First-principles data

film of orthorhombic SrCaSi (100) on rhombohedral alumina (01-12), fit 2
functional: r2SCAN+rVV10
work of separation W_sep: 1.06 J/m2
shortest nearest-neighbour distance across the interface: 2.33 Å
interface dipole potential: -1.05 eV

film of hexagonal tungsten carbide (10-10) on orthorhombic arsenic pentoxide (100)
functional: r2SCAN+rVV10
remark: this method failed a lab check: work of separation
work of separation W_sep: 1.58 J/m2

film of tetragonal hafnium dihydride (101) on fcc copper (100), fit 4
functional: r2SCAN+rVV10
work of separation W_sep: 2.67 J/m2
shortest nearest-neighbour distance across the interface: 1.75 Å
work function difference (HfH2 minus Cu): -0.945 eV

film of cubic magnesium aluminate (110) on double perovskite tricalcium tungstate (10-1)
functional: r2SCAN+rVV10
work of separation W_sep: 2.40 J/m2
shortest nearest-neighbour distance across the interface: 1.86 Å
interface dipole potential: 1.04 eV